Q: What does GGA-PBEsol give for triclinic ordered In0.75Ga0.25P0.5Sb0.5 (P1, no. 1)?
A: The calculated energy gap between occupied and unoccupied states is 0.000 eV.